First-principles data

the gas-phase reaction AuCl(NH3) → AuCl + NH3
functional: PBE0-D3(BJ)
d(Au-N) to the leaving ligand in the reactant: 2.073 Å
total Wiberg-Mayer bond order to the dissociating ligand: 0.39
inverse compliance constant of the breaking bond: 192 N/m
q$_{Bader}$(LG), reactant (LG = leaving group): 0.23 e
D$_{e}$ to unrelaxed fragments: 198 kJ/mol

gas-phase reaction AuCl(NMe3) → AuCl + NMe3
functional: PBE0-D3(BJ)
d(Au-N) to the leaving ligand in the reactant: 2.095 Å
total Wiberg-Mayer bond order to the dissociating ligand: 0.35
inverse compliance constant of the breaking bond: 185 N/m
q$_{Bader}$(LG), reactant (LG = leaving group): 0.24 e
D$_{e}$ to unrelaxed fragments: 211 kJ/mol